Computed values

Crystal; Space group; System; Theory; Remark; Result
NbZrS2Te2; P2/m; sheet, 1 layer; optB88-vdW; -; WF 4.92 eV
(100) tetragonal Al3In surface; #139; thickness t = 8.4 Å; PBE; -; "mean nearest-neighbour distance 2.967 Å; extent of the slab's atomic coordinates along the surface normal 7.176 Å; shortest interatomic distance 2.911 Å"
TaN; P63/mmc; C substituting for N, 1 in 18; SevenNet-l3i5 (machine-learned potential); -; substitution energy E_sub 1.01 eV
monoclinic SnBiSbTe4; #11; 2D form, 2 ML; r2SCAN+rVV10; -; ionization potential 4.88 eV
marcasite-type FeSe2; Pnnm; Co substituting for Fe, 1 in 8; PBE; doubtful: it includes the strain energy of another functional's geometry; substitution energy E_sub 0.18 eV
BaSrF4; R-3m; -; PBE; -; K_0 59 GPa
rhombohedral GeSb2Se4; #160; 2D form, 1L; PBE; doubtful: the gap is so narrow that the bands may be crossed or inverted; computed VBM–CBM gap 0.09 eV
C14 Be2V; P63/mmc; -; PBE; doubtful: it includes the strain energy of another functional's geometry; enthalpy of formation -0.27 eV atom⁻¹